Simulation summary

| Compound | Space group | System | Theory | Average volume per atom [Å³/atom] |
|---|---|---|---|---|
| HfZrSn2S8 | C2/m, #12 | -1.2% biaxial strain in the (001) plane | SevenNet-l3i5 (machine-learned potential) | 23.8 |